Calculated properties

- β-silicon nitride [P63/m, #176], P-for-Si substitution, charge -2, spin 1/2, about C1 symmetry, nucleus: N with 2 Si at 1.64 Å, 2.45 Å from the atom with the most spin: r2SCAN on HSE06 geometries (remark: this charge is never the stable one) C_Q(¹⁴N) -1.43 MHz, atomic spin population (Voronoi partitioning) 0.104 electrons